1. Si2H6* → 2 SiH3* on Si-terminated TaSi2(10-12) with 7.9 CH3O/nm² preadsorbed, 1.53 nm² cell: harmonic transition-state theory on RPBE//rev-vdW-DF2 (remark: the surface itself rearranges; the layer rearranges into a lower form than its reference; an adsorbed state may be short-lived; it may split as it lands; the layer has a lower arrangement that the search missed; counts from the reactant's rearranged layer; the top may be too high, as its layer is in a higher form than the reactant's; the search may have missed a lower arrangement of the layer; may include a further rebuilding of the surface; the reactant is unbound in this method, so this means little) log10 of the forward rate constant in s⁻¹ (200 °C) -23.3, log10 of the forward rate constant in s⁻¹ (300 °C) -17.6, log10 of the forward rate constant in s⁻¹ (400 °C) -13.6
2. the reaction SiH3CH3* → CH3* + SiH3* on Si-terminated tetragonal MoSi2(112) precovered with 1.8 C6H6 per nm², 1.65 nm² cell: harmonic transition-state theory on rev-vdW-DF2 (remark: this method missed its lab check on clean surfaces' barriers) log10 of the forward rate constant in s⁻¹ (200 °C) -6.2, log10 of the forward rate constant in s⁻¹ (300 °C) -3.3, log10 of the forward rate constant in s⁻¹ (400 °C) -1.2, log10 of the reaction probability per collision from the gas (300 °C, if the layer doesn't block it) -14.6
3. CH3CH* → CH2CH* + H* on Al/Ru-terminated RuAl(110): harmonic transition-state theory on rev-vdW-DF2 (remark: this method missed its lab check on barriers) log10 of the forward rate constant in s⁻¹ (200 °C) 12.4, log10 of the forward rate constant in s⁻¹ (300 °C) 12.6, log10 of the forward rate constant in s⁻¹ (400 °C) 12.7, log10 of the backward rate constant in s⁻¹ (300 °C, per site at unit coverages) 8.6
4. SiCl2OCH(CH3)2* → SiClOCH(CH3)2* + Cl* on Si/Ti-terminated Ti5Si3(0001): harmonic transition-state theory on RPBE//rev-vdW-DF2 (remark: the program warned about an electronic state; further bonds break past the saddle) log10 of the forward rate constant in s⁻¹ (200 °C) 5.1, log10 of the forward rate constant in s⁻¹ (300 °C) 6.5, log10 of the forward rate constant in s⁻¹ (400 °C) 7.5, log10 of the backward rate constant in s⁻¹ (300 °C, per site at unit coverages) -3.4
5. cyclo[C(CH2CH3)CH(O)CHCHCH]* + * → cyclo[C(CHCH3)CH(O)CHCHCH]* + H* over Rh(100): harmonic transition-state theory on optB88-vdW//rev-vdW-DF2 (remark: the same calculation in rev-vdW-DF2 missed its lab check on barriers) log10 of the forward rate constant in s⁻¹ (200 °C) 8.6, log10 of the forward rate constant in s⁻¹ (300 °C) 9.3, log10 of the forward rate constant in s⁻¹ (400 °C) 9.9, log10 of the backward rate constant in s⁻¹ (300 °C, per site at unit coverages) 7.1
6. reaction Mo((CH3)3CN)2Cl2* → Mo((CH3)3CN)Cl2* + (CH3)3CN* on Mo(110) precovered with 9.1 CO per nm², 1.75 nm² cell: harmonic transition-state theory on RPBE//rev-vdW-DF2 (remark: the surface itself rearranges; the layer rearranges into a higher form than its reference, and a lower one may exist; it may split as it lands; a ligand has nearly left the adsorbed molecule; the barrier may be far too high, as the path may not begin at the reactant's lowest pose; only an estimate, as no saddle converged; may be too fast, as any rise to the separated fragments isn't counted; the reactant is unbound in this method, so this means little) log10 of the forward rate constant in s⁻¹ (200 °C) 9.9, log10 of the forward rate constant in s⁻¹ (300 °C) 10.7, log10 of the forward rate constant in s⁻¹ (400 °C) 11.2
7. step HCOOH* + Cl* → HCOO* + HCl* on Ir(111) with a preadsorbed Cl coverage of 7.8 nm⁻², 1.03 nm² cell: harmonic transition-state theory on rev-vdW-DF2 (remark: this method missed its lab check on clean surfaces' barriers; the search may have missed a lower arrangement of the layer) log10 of the forward rate constant in s⁻¹ (200 °C, per site at unit coverages) 3.9, log10 of the forward rate constant in s⁻¹ (300 °C, per site at unit coverages) 4.9, log10 of the forward rate constant in s⁻¹ (400 °C, per site at unit coverages) 5.6, log10 of the backward rate constant in s⁻¹ (300 °C, per site at unit coverages) 6.7
8. the reaction Ni(acac)2* → Ni(CH3C(O)CHC(CH2)O)(acac)* + H* on Ni/Si-terminated NiSi(111) precovered with 3.9 CH3 per nm², 1.54 nm² cell, acac: acetylacetonate: harmonic transition-state theory on RPBE//rev-vdW-DF2 (remark: may be too fast, as any rise to the separated fragments isn't counted; the reactant is unbound in this method, so this means little) log10 of the forward rate constant in s⁻¹ (200 °C) 0.6, log10 of the forward rate constant in s⁻¹ (300 °C) 2.8, log10 of the forward rate constant in s⁻¹ (400 °C) 4.3